First-principles data

r2SCAN+rVV10 with HSE06 band edges + a polaron self-interaction correction predicts that Zn incorporated on the B sublattice in h-boron nitride (optimal growth conditions for doping, Zn at 0 eV and B at -1.77 eV on a chemical-potential scale where the pure elements are 0) (remark: not converged with the cell's size; not checked against measurements) has a formation energy with Fermi level at valence band top (charge 0) of 4.63 eV.

r2SCAN with HSE06 band edges predicts that Ta incorporated on the Ti sublattice in tetragonal lead titanate in P4mm, No. 99 (optimal growth conditions for doping, Ta at -4.48 eV and Ti at -4.66 eV on a chemical-potential scale where the pure elements are 0) (remark: not checked against measurements) has a formation energy with Fermi level at valence band top (charge +1) of -1.63 eV, a formation energy with Fermi level at valence band top (charge 0) of 1.26 eV and a formation energy with Fermi level in mid gap of -0.11 eV.

r2SCAN with HSE06 band edges predicts that Gd incorporated on the Ga sublattice in gallium nitride (GaN) (optimal growth conditions for doping, Gd at -2.62 eV and Ga at -0.27 eV on a chemical-potential scale where the pure elements are 0) (remark: not converged with the cell's size; the guest's 4f shell is frozen; not checked against measurements) has a formation energy with Fermi level at valence band top (charge 0) of 1.80 eV and a formation energy with Fermi level in mid gap of 1.80 eV.

r2SCAN with HSE06 band edges gives Li incorporated on the Cu sublattice in cuprite (cuprous oxide) (optimal growth conditions for doping, Li at -2.42 eV and Cu at 0 eV on a chemical-potential scale where the pure elements are 0) (remark: not checked against measurements) a formation energy with Fermi level at valence band top (charge 0) of 0.32 eV and a formation energy with Fermi level in mid gap of 0.32 eV.

r2SCAN with HSE06 band edges + a hydrogenic model with r2SCAN's band mass predicts that B incorporated on the Si sublattice in 4H-silicon carbide (Wyckoff 2b site with 4 C neighbours, mean distance 1.89 Å, under the most favourable growth conditions, Δμ_B = -0.16 eV and Δμ_Si = -0.59 eV relative to the elemental phases) (remark: not checked against measurements) has a formation energy with Fermi level at valence band top (charge 0) of 2.79 eV.

r2SCAN with HSE06 band edges gives interstitial Pt in diamond cubic Si in Fd-3m (in the growth that favours it most, with chemical potentials relative to the elements of -1.38 eV for Pt) (remark: a lower state may be missing; the defect may not keep this charge in a larger cell; an unsure finite-size correction; not checked against measurements) a formation energy with Fermi level at valence band top (charge +3) of 3.38 eV.

r2SCAN with HSE06 band edges gives interstitial As in ZrO2 in Pca21 (in the growth that favours it most, with chemical potentials relative to the elements of 0 eV for As) (remark: a lower state may be missing; not checked against measurements) a formation energy with Fermi level at valence band top (charge -2) of 14.64 eV and a formation energy with Fermi level in mid gap of 5.69 eV.

r2SCAN+rVV10 with HSE06 band edges gives Se incorporated on the P sublattice in cubic ordered InAs0.25P0.75 in P-43m, No. 215 (ordered alloy, at the chemical-potential limit that minimizes the defect formation energy, μ_Se = -1.31 eV and μ_P = -0.7 eV referenced to the elements) (remark: not checked against measurements) a formation energy with Fermi level at valence band top (charge +1) of -0.73 eV and a formation energy with Fermi level in mid gap of -0.16 eV.